Task: estimate the WC result for the Ge_{Mo} defect in cubic perovskite BaMoO3 (25% Ge-doped).
Answer: electronic density of states near the Fermi level (within about 0.4 eV) 0.327 states/eV per atom

Q: What does r²SCAN+D3(BJ)-ATM give for a neutral In vacancy (next to 10 Ag and 2 Sb) in Ag10In3SnSb2 [Pm] (32-atom cell)?
A: The electronic density of states near the Fermi level (within about 0.4 eV) is 0.311 states/eV per atom.

Task: estimate the HSE06 result for the neutral Vac_{Si} defect (site 5 of 6) in VMoPt4Si6 [Pm] (calculated in a cell of 24 atoms).
Answer: electronic density of states near the Fermi level (within about 0.4 eV) 0.288 states/eV per atom

Task: estimate the PBEsol result for Zr3Au3Cu2 [P-62m].
Answer: electronic density of states near the Fermi level (within about 0.4 eV) 0.896 states/eV per atom

Q: What does LDA give for the Ni_{Al} defect (site 1 of 3) in AgAl5 [P-3m1] (1 of 20 replaced) (remark: doubtful)?
A: The electronic density of states near the Fermi level (within about 0.4 eV) is 0.312 states/eV per atom.

Task: estimate the LDA result for Ag5Pb2O6 [P-31m].
Answer: electronic density of states near the Fermi level (within about 0.4 eV) 0.115 states/eV per atom

Task: estimate the r²SCAN result for the As_{P} defect in Sr3MgP [Pm-3m] (1 of 8 replaced).
Answer: electronic density of states near the Fermi level (within about 0.4 eV) 0.810 states/eV per atom

Q: What does LDA give for the Cl_{Te} defect (site 2 of 2) in ScTe (scandium monotelluride) [P6_3/mmc] (1 of 16 replaced)?
A: The electronic density of states near the Fermi level (within about 0.4 eV) is 0.667 states/eV per atom.

Task: estimate the HSE06 result for the neutral Nb_{Zn} defect in NbRh2Zn [I4/mmm] (calculated in a cell of 32 atoms).
Answer: electronic density of states near the Fermi level (within about 0.4 eV) 0.308 states/eV per atom

Task: estimate the HSE06 result for Sr3Pd8Au [C2/m].
Answer: electronic density of states near the Fermi level (within about 0.4 eV) 0.386 states/eV per atom

Task: estimate the LDA result for HfPd9Zn2 [P4/mmm].
Answer: electronic density of states near the Fermi level (within about 0.4 eV) 0.817 states/eV per atom

Q: What does r²SCAN give for the neutral V_{Sb} defect (site 2 of 3) in Ca2Ni3AgSb4 [P-4m2] (calculated in a cell of 30 atoms)?
A: The electronic density of states near the Fermi level (within about 0.4 eV) is 0.517 states/eV per atom.

Task: estimate the PBEsol result for SrFeRhAs2 [I-4m2].
Answer: electronic density of states near the Fermi level (within about 0.4 eV) 0.545 states/eV per atom

Task: estimate the OFR2 result for the neutral Vac_{V} defect in Ti2VCN2 [I4/mmm] (calculated in a cell of 30 atoms).
Answer: electronic density of states near the Fermi level (within about 0.4 eV) 0.296 states/eV per atom

Task: estimate the vdW-DF-cx result for the neutral Ga_{i} defect in YPd5Ga [P4/mmm] (calculated in a cell of 28 atoms).
Answer: electronic density of states near the Fermi level (within about 0.4 eV) 0.239 states/eV per atom

Task: estimate the HISS result for the Al_{Sn} defect in LaPt3Sn [P2] (1 of 6 replaced).
Answer: electronic density of states near the Fermi level (within about 0.4 eV) 0.337 states/eV per atom

Q: What does HSE06+D3(BJ) give for the As_{Ta} defect (14-fold site) in Ta2Se [P4/nmm] (1 of 16 replaced)?
A: The electronic density of states near the Fermi level (within about 0.4 eV) is 0.405 states/eV per atom.

Q: What does r²SCAN give for the Fe_{Pt} defect in SrMg2Pt [R3m] (1 of 8 replaced) (remark: doubtful)?
A: The electronic density of states near the Fermi level (within about 0.4 eV) is 0.557 states/eV per atom and the net magnetic moment of the simulation cell (spin only) is 2.807 Bohr magnetons.

Task: estimate the HSE06 result for the neutral Sn_{Al} defect in Ag9Al2Sn [P4/mmm] (calculated in a cell of 24 atoms).
Answer: electronic density of states near the Fermi level (within about 0.4 eV) 0.242 states/eV per atom

Q: What does LDA give for substitutional aluminum on the bismuth site in Y2BiO2 [I4/mmm, no. 139] (substitution level 1/5)?
A: The electronic density of states near the Fermi level (within about 0.4 eV) is 0.245 states/eV per atom.

Task: estimate the r²SCAN+SOC result for the Ge_{Al} defect in Au2Zn2Al [P2/c] (1 of 6 replaced).
Answer: electronic density of states near the Fermi level (within about 0.4 eV) 0.278 states/eV per atom

Q: What does PBEsol give for MnRh6Cd5 [Cmmm]?
A: The electronic density of states near the Fermi level (within about 0.4 eV) is 0.871 states/eV per atom, the spin polarization near the Fermi level is 21.39 % and the largest atomic spin magnetic moment is 3.211 Bohr magnetons.

Task: estimate the r²SCAN result for the Ga_{In} defect in Cu2In [Fd-3m] (1 of 8 replaced) (remark: doubtful).
Answer: electronic density of states near the Fermi level (within about 0.4 eV) 0.267 states/eV per atom

Task: estimate the r²SCAN+SOC result for a neutral Rh-on-Si antisite in YRh4Si2 [P42/mnm] (28-atom cell).
Answer: electronic density of states near the Fermi level (within about 0.4 eV) 0.649 states/eV per atom

Q: What does AM05 give for the neutral O_{i} defect in HfNb2B4 [Immm] (calculated in a cell of 35 atoms)?
A: The electronic density of states near the Fermi level (within about 0.4 eV) is 0.197 states/eV per atom.

Q: What does HSE12s give for the neutral V_{W} defect (site 3 of 4) in Ti2W4CN5 [P3m1] (calculated in a cell of 48 atoms)?
A: The electronic density of states near the Fermi level (within about 0.4 eV) is 0.346 states/eV per atom.

Q: What does r²SCAN give for a neutral B interstitial in Ca3Zn [Cmcm] (24-atom cell)?
A: The electronic density of states near the Fermi level (within about 0.4 eV) is 0.894 states/eV per atom.

Task: estimate the PBEsol result for Fe4Co3 [I4/mmm].
Answer: electronic density of states near the Fermi level (within about 0.4 eV) 0.791 states/eV per atom, spin polarization near the Fermi level -53.29 % and largest atomic spin magnetic moment 2.743 Bohr magnetons

Task: estimate the PBEsol result for substitutional vanadium on the titanium site in TiCo4Au [F-43m] (1 of 4 replaced) (remark: doubtful).
Answer: electronic density of states near the Fermi level (within about 0.4 eV) 1.248 states/eV per atom, spin polarization near the Fermi level -60.63 % and largest atomic spin magnetic moment 1.436 Bohr magnetons

Task: estimate the r²SCAN result for Ti11PdIr4 [Immm] (close pair).
Answer: electronic density of states near the Fermi level (within about 0.4 eV) 1.152 states/eV per atom and pair binding energy (negative = bound) 0.868 eV

Task: estimate the rVV10 result for TiMo3S2Se6 [P3m1].
Answer: electronic density of states near the Fermi level (within about 0.4 eV) 0.172 states/eV per atom

Q: What does r²SCAN give for HfTiCu [P4/mmm]?
A: The electronic density of states near the Fermi level (within about 0.4 eV) is 0.642 states/eV per atom.